{"compound": "Cu5Si", "space_group": "P-62m, #189", "system": "ε_[11-20] = -2%, uniaxial", "method": "mBEEF", "mean density of states in a window of roughly ±0.2 eV centred on E_F [states/eV per atom]": 0.286, "E(ε) − E(0) [meV/atom]": 0.385, "uniaxial stress σ (positive in tension) [GPa]": -1.293}
{"compound": "Rb3CdH5", "space_group": "I4/mcm, #140", "system": "ε_biax = +2.4% in the (001) plane, all other strains zero", "method": "DFT-PBEsol", "remark": "without LO-TO splitting", "maximum zone-center phonon frequency (no LO-TO splitting) [cm^-1]": 1413}